{"formula": "rhombohedral AlZn₂Ba₄", "sg": "No. 166", "xc": "r²SCAN+SOC", "density of electronic states g(E) within roughly 0.2 eV on either side of the Fermi level [states/eV per atom]": 0.859}
{"formula": "orthorhombic Hf₂FeSi₂", "sg": "No. 71", "xc": "DFT (PBEsol)", "density of electronic states g(E) within roughly 0.2 eV on either side of the Fermi level [states/eV per atom]": 0.604, "Voigt–Reuss–Hill shear modulus [GPa]": 116.8, "Hill-averaged Young's modulus [GPa]": 289.3, "VRH Poisson's ratio": 0.238, "polycrystalline longitudinal sound velocity [km s⁻¹]": 5.747, "transverse sound velocity vt of the polycrystalline aggregate [km s⁻¹]": 3.370}
{"formula": "tetragonal Ni₄Mo₅", "sg": "No. 139", "case": "+1% uniaxial strain along [110]", "xc": "DFT (PBEsol)", "density of electronic states g(E) within roughly 0.2 eV on either side of the Fermi level [states/eV per atom]": 0.915, "ΔE vs. the undeformed cell [meV per atom]": 0.712, "uniaxial stress σ (positive in tension) [GPa]": 1.575}
{"formula": "hexagonal ZnAuAs", "sg": "No. 186", "xc": "DFT (PBEsol)", "density of electronic states g(E) within roughly 0.2 eV on either side of the Fermi level [states/eV per atom]": 0.164, "Voigt–Reuss–Hill shear modulus [GPa]": 13.75, "Hill-averaged Young's modulus [GPa]": 38.95, "C11 [GPa]": 143.3, "C12 [GPa]": 129.2, "C13 [GPa]": 47.60}
{"formula": "hexagonal PbIrZr", "sg": "No. 189", "xc": "DFT-LDA", "density of electronic states g(E) within roughly 0.2 eV on either side of the Fermi level [states/eV per atom]": 0.215}
{"formula": "ScTa2Ga4", "sg": "I4/mmm", "case": "on the lattice of ScV2Ga4", "xc": "AM05", "density of electronic states g(E) within roughly 0.2 eV on either side of the Fermi level [states/eV per atom]": 0.389}
{"formula": "monoclinic FeZr₂Si₂", "sg": "No. 12", "xc": "DFT-LDA", "density of electronic states g(E) within roughly 0.2 eV on either side of the Fermi level [states/eV per atom]": 0.565}
{"formula": "orthorhombic Pt₂Cr", "sg": "No. 71", "xc": "SOGGA", "remark": "not the ground state; doubtful", "density of electronic states g(E) within roughly 0.2 eV on either side of the Fermi level [states/eV per atom]": 0.822, "average Fermi velocity [10⁵ m/s]": 3.784}
{"formula": "cubic MgCu₃", "sg": "No. 221", "xc": "HSE03", "density of electronic states g(E) within roughly 0.2 eV on either side of the Fermi level [states/eV per atom]": 0.255}
{"formula": "Pt5Cu3", "sg": "P4/mmm", "xc": "HSEsol", "density of electronic states g(E) within roughly 0.2 eV on either side of the Fermi level [states/eV per atom]": 0.699}
{"formula": "trigonal NbTaMn", "sg": "No. 156", "case": "on the lattice of TiTaNb", "xc": "DFT (PBEsol)", "density of electronic states g(E) within roughly 0.2 eV on either side of the Fermi level [states/eV per atom]": 0.860, "average Fermi velocity [10⁵ m/s]": 4.043, "Voigt–Reuss–Hill shear modulus [GPa]": 45.70, "Hill-averaged Young's modulus [GPa]": 122.1, "C11 [GPa]": 165.5, "C12 [GPa]": 90.50}
{"formula": "Ru3NiAl4", "sg": "Cmmm", "case": "+0.8% uniaxial strain along [001]", "xc": "BLYP", "density of electronic states g(E) within roughly 0.2 eV on either side of the Fermi level [states/eV per atom]": 0.489}